First-principles data

Crystal	Space group	System	Method	Remark	Result
orthorhombic La₂Cu₃AuAs₄	C222	Sb dopant on an As site (site 3 of 3), 1 out of 12	PET-MAD-S 1.6 (machine-learned potential)	-	substitutional energy 0.25 eV
scheelite-type CaMoO4	I41/a	Zr substituting for Ca, 1 in 4	LDA	doubtful: the moment doesn't fit the electron count, so bands are partly filled on this k-mesh	cell spin magnetic moment 1.628 Bohr magnetons; maximum local spin moment 0.476 Bohr magnetons